Calculated properties

Formula & Symmetry & Theory & Reflectance (450 nm) [%] & Reflectance (550 nm) [%] & Reflectance (633 nm) [%] & Reflectance (650 nm) [%] \\
\hline
Ti2MoNi9 & P4/mmm & r2SCAN meta-GGA & 68 & 66 & 65 & 65 \\
Pd3Cu3Au2 & Pmmm & r2SCAN meta-GGA & 53 & 59 & 63 & 64 \\
La2YMg2 & Cmmm & r2SCAN meta-GGA & 63 & 65 & 64 & 65 \\
CoNiCu & P4/nmm & r2SCAN meta-GGA & 61 & 68 & 67 & 68 \\
MoCoP & P-62m & r2SCAN meta-GGA & 52 & 52 & 52 & 52 \\
NbW3 & Fm-3m & r2SCAN meta-GGA & 52 & 53 & 60 & 61 \\
Sr6Au5P & Immm & r2SCAN meta-GGA & 32 & 42 & 50 & 51 \\
Zr2CuAl4 & Cmcm & r2SCAN meta-GGA & 49 & 53 & 50 & 50 \\
LaYAu4 & P4/mmm & r2SCAN meta-GGA & 48 & 42 & 52 & 52 \\
Rh3Zn3Sb & R-3m & r2SCAN meta-GGA & 54 & 60 & 64 & 64 \\
La2Sc2Bi2P & I4/mmm & r²SCAN+rVV10 & 36 & 37 & 36 & 36 \\
TaNi4Zn5 & P4/mmm & r2SCAN meta-GGA & 41 & 56 & 61 & 62 \\